Simulation summary

Mn2NiTe in Cmme by r²SCAN => magnetization M 0.00 Bohr magnetons per atom